Simulation summary

We ran rev-vdW-DF2 on the band of the rock of CH3 bonded to C (mixed with the C-C stretch of CH3 bonded to C; the 2nd highest in wavenumber of 3 such; 2 modes per cell) at the reacting site after the step O-HfCl3* + iPrOH → O-HfCl2(OiPr)* + HCl (earlier: HfCl4 binds at O-H and loses Cl as HCl) on hydroxylated α-cristobalite SiO2(101) (single silanols, 4.9 OH/nm²) (computational cell 1.6 nm² in area) (remark: not checked against measurements; the product may have lower forms) and found that its IR intensity per cell with the field normal to the surface is 8.8 km/mol. We ran PBEsol ΔSCF on r2SCAN+rVV10 geometries on an O atom (in ClMoO2; bonded to Mo) of the adsorbed product of the step N-H* + MoO2Cl2 → N-MoO2Cl* + HCl on aminated monoclinic HfO2(001) (bridging NH2: 3.8 nm⁻², bridging OH: 3.8 nm⁻²) (at a coverage of 0.95/nm²) (remark: its lab check passed, but had no case like this; the surface is metastable, as it has a lower form; the product may have lower forms) and found that its oxygen 1s core-electron binding energy shift (ΔCEBE) from the same level in the substrate is 0.57 eV.